Simulation summary

Q: What does HSE06 give for F on Te's site in free-standing monolayer GaTe?
A: The highest stable charge is 1 e and the lowest stable charge is -1 e.

Task: estimate the HSE06 result for a tantalum-for-indium substitution in cubic Al3InAs4 (#215) (ordered alloy).
Answer: highest stable charge 2 e and lowest stable charge 0.00 e

Q: What does DD-RSH-CAM give for a bromine-for-oxygen substitution in quartz-type germanium oxide (remark: a further charge may be stable; the carriers may be the host's own; a charge may not be stable; this method missed its lab check)?
A: The highest stable charge is 3 e.

Q: What does HSE06 give for interstitial Pd in trigonal Te (P3121) (remark: a lower state may be missing; a further charge may be stable; a charge may not be stable; this method missed its lab check)?
A: The highest stable charge is 2 e and the lowest stable charge is 0.00 e.

Task: estimate the r²SCAN with HSE06 band edges result for a hydrogen-for-phosphorus substitution in tetragonal AlInP2 (#115).
Answer: highest stable charge 2 e

Task: estimate the HSE06 result for Ni on Ta's site in ferroelectric LiTaO3 (R3c) (remark: a further charge may be stable; the carriers may be the host's own; a charge may not be stable; this method missed its lab check).
Answer: highest stable charge 3 e

Task: estimate the r²SCAN+rVV10 with HSE06 band edges result for a hafnium-for-antimony substitution in orthorhombic antimony(III) selenide (Wyckoff position 4c, coordinated by 5 Se at an average distance of 2.84 Å) (remark: this method missed its lab check).
Answer: highest stable charge 1 e and lowest stable charge -1 e

Task: estimate the r²SCAN+rVV10 with HSE06 band edges result for interstitial B in Mg3CdTe4 (P-43m) (an ordered alloy) (remark: a lower state may be missing; a further charge may be stable).
Answer: highest stable charge 3 e and lowest stable charge -1 e